Simulation summary

When a pair made of a silicon vacancy defect and interstitial hydrogen in quartz (silica) [P3221, trigonal] (spin state with total moment 2 μB for defect charge +1 and 1 μB for defect charge 0) is calculated with HISS (remark: one vibration describes it poorly; such barriers missed their lab check, and real ones can be far lower), the electron capture barrier E_b (classical, CCD, initial charge state q = +1) is 1.46 eV, the Marcus barrier for conduction-band electron capture by the +1 charge state is 0.40 eV, the classical thermal barrier for hole capture from the 1D configuration-coordinate model, starting charge state 0 is 0.01 eV and the Marcus activation energy for hole capture by the defect in charge state 0 is 0.03 eV.

We ran DFT-r2SCAN on Te on Si's site next to interstitial C in diamond cubic Si [Fd-3m] (net spin 1 μB at charge +1 and 0 μB at charge 0) (remark: from an extrapolated curve; such barriers missed their lab check, and real ones can be far lower) and found that its classical thermal barrier for hole capture from the 1D configuration-coordinate model, starting charge state 0 is 0.25 eV.

When a rhodium substitutional on hafnium in ordered Hf0.5Zr0.5O2 [Pc, monoclinic] (spin state with total moment 1 μB for defect charge 0 and 0 μB for defect charge -1) is calculated with HISS (remark: the host also self-traps holes; from an extrapolated curve; such barriers missed their lab check, and real ones can be far lower), the classical thermal barrier for hole capture from the 1D configuration-coordinate model, starting charge state -1 is 0.50 eV.

When a pair made of a tin substitutional on hafnium and interstitial hydrogen in monoclinic hafnium oxide (spin magnetic moments of 1 and 0 μB in charge states 0 and -1, respectively, metastable in charge state 0) is calculated with HISS (remark: one charge is never the lowest (negative U); it has rearranged away from the named sites; one vibration describes it poorly; such barriers missed their lab check, and real ones can be far lower), the electron capture barrier E_b (classical, CCD, initial charge state q = 0) is 0.38 eV and the Marcus barrier for conduction-band electron capture by the 0 charge state is 0.26 eV.

When a pair made of a silicon-on-carbon antisite defect and interstitial oxygen in 4H-silicon carbide (hexagonal C site, spin moment 1 μB in charge state -1 and 0 μB in charge state -2) is calculated with DFT-HSE06 (remark: one charge is never the lowest (negative U); such barriers missed their lab check, and real ones can be far lower), the electron capture barrier E_b (classical, CCD, initial charge state q = -1) is 0.00 eV, the Marcus barrier for conduction-band electron capture by the -1 charge state is 0.00 eV and the Marcus activation energy for hole capture by the defect in charge state -2 is 0.88 eV.